First-principles data

1. amorphous silicon calcium oxide (Ca/(Si+Ca) = 0.47): r²SCAN+rVV10 (remark: a learned potential made the glass) gravimetric density 2.794 g cm⁻³, Young's modulus 70.9 GPa, average cation coordination number 5.03, average bond length d_avg 2.064 Å, formation energy E_f -3.20 eV per atom
2. amorphous aluminum magnesium oxide (Al0.91Mg0.09O1.455): r²SCAN+rVV10 (remark: a learned potential made the glass) gravimetric density 3.172 g cm⁻³, Young's modulus 155 GPa, average cation coordination number 4.59, average bond length d_avg 1.829 Å, formation energy E_f -3.20 eV per atom
3. a-IZO (In:Zn = 82:18): r²SCAN+rVV10 (remark: a learned potential made the glass) gravimetric density 6.707 g cm⁻³, Young's modulus 105 GPa, average cation coordination number 5.38, average bond length d_avg 2.139 Å, formation energy E_f -1.73 eV per atom
4. amorphous Si66Zn34 oxide: r²SCAN with HSE06's shift (remark: a learned potential made the glass) calculated Tauc gap 4.55 eV, n at 633 nm 1.570
5. amorphous hafnium tin zinc indium oxide (Sn/(Hf+Sn+Zn+In) = 0.26, Zn/(Hf+Sn+Zn+In) = 0.26, In/(Hf+Sn+Zn+In) = 0.18): r2SCAN meta-GGA (remark: a learned potential made the glass) static dielectric constant ε0 16.0
6. a-Te-Ge-Se-As (26 at.% Ge, 18 at.% Se and 17 at.% As, balance Te): r2SCAN meta-GGA (remark: a learned potential made the glass) static dielectric constant ε0 20.0
7. amorphous Ge35Se45S20: r²SCAN with HSE06's shift (remark: a learned potential made the glass; this method failed a lab check: Tauc gap, between like materials) calculated Tauc gap 1.59 eV
8. amorphous Si44C31H25 at 2.415 g/cm³: r²SCAN with HSE06's shift (remark: a learned potential made the glass; this method failed a lab check: refractive index) n at 633 nm 2.697
9. amorphous Hf81Ba14Al5 oxynitride with 15% N: r²SCAN with HSE06's shift (remark: a learned potential made the glass) calculated Tauc gap 4.01 eV, n at 633 nm 2.120
10. amorphous In55Sn27Ga10Zn8 oxide: r2SCAN meta-GGA (remark: a learned potential made the glass) static dielectric constant ε0 14.5
11. amorphous indium tin gallium aluminum oxide (Sn/(In+Sn+Ga+Al) = 0.36, Ga/(In+Sn+Ga+Al) = 0.18, Al/(In+Sn+Ga+Al) = 0.08): r²SCAN with HSE06's shift (remark: a learned potential made the glass) n at 633 nm 2.039
12. amorphous zinc silicon indium oxide (Si/(Zn+Si+In) = 0.29, In/(Zn+Si+In) = 0.27): r²SCAN with HSE06's shift (remark: a learned potential made the glass) n at 633 nm 1.862
13. amorphous Al35Si35K25Sr5 oxide: r²SCAN+rVV10 (remark: a learned potential made the glass) gravimetric density 2.525 g cm⁻³, Young's modulus 56.9 GPa, average cation coordination number 4.96, average bond length d_avg 2.193 Å, formation energy E_f -3.00 eV per atom
14. a-S-Se-Ge (9 at.% Se and 8 at.% Ge, balance S): r²SCAN with HSE06's shift (remark: a learned potential made the glass; this method failed a lab check: Tauc gap, between like materials) calculated Tauc gap 2.40 eV
15. amorphous lanthanum zirconium niobium oxide (Zr/(La+Zr+Nb) = 0.2, Nb/(La+Zr+Nb) = 0.11): r2SCAN meta-GGA (remark: a learned potential made the glass) static dielectric constant ε0 26.2
16. a-S-Sb-Ge (33 at.% Sb and 31 at.% Ge, balance S): r²SCAN with HSE06's shift (remark: a learned potential made the glass) n at 1550 nm 4.162
17. a-Te-Ga-Si-Ge (30 at.% Ga, 13 at.% Si and 7 at.% Ge, balance Te): r²SCAN+rVV10 (remark: a learned potential made the glass) gravimetric density 5.025 g cm⁻³, Young's modulus 33.0 GPa, mean coordination 3.25, average bond length d_avg 2.607 Å, formation energy E_f -0.136 eV per atom
18. amorphous Si49Mg42Ta9 oxide: HSE06 hybrid DFT (remark: a learned potential made the glass) calculated band gap (tail states included) 5.37 eV
19. amorphous Zn69Al19In12 oxide: r2SCAN meta-GGA (remark: a learned potential made the glass) static dielectric constant ε0 11.4
20. amorphous Hf54Zr40Al6 oxide: r2SCAN meta-GGA (remark: a learned potential made the glass) static dielectric constant ε0 20.3
21. amorphous niobium bismuth lanthanum zinc oxide (Bi/(Nb+Bi+La+Zn) = 0.24, La/(Nb+Bi+La+Zn) = 0.15, Zn/(Nb+Bi+La+Zn) = 0.14): r²SCAN+rVV10 (remark: a learned potential made the glass) gravimetric density 6.128 g cm⁻³, Young's modulus 71.3 GPa, average cation coordination number 5.78, average bond length d_avg 2.168 Å, formation energy E_f -2.60 eV per atom
22. a-Se-As-Ge (24 at.% As and 21.5 at.% Ge, balance Se): a learned potential specific mass 4.194 g cm⁻³, number density (ρN) 32.96 atoms/nm³, mean coordination number ⟨r⟩ 2.685
23. amorphous Hf63Ti19Al18 oxide: r²SCAN with HSE06's shift (remark: a learned potential made the glass) calculated Tauc gap 4.38 eV, n at 633 nm 2.100
24. amorphous tantalum lanthanum silicon titanium oxide (La/(Ta+La+Si+Ti) = 0.21, Si/(Ta+La+Si+Ti) = 0.18, Ti/(Ta+La+Si+Ti) = 0.08): r²SCAN+rVV10 (remark: a learned potential made the glass) gravimetric density 6.287 g cm⁻³, Young's modulus 77.3 GPa, average cation coordination number 5.74, average bond length d_avg 2.085 Å, formation energy E_f -3.21 eV per atom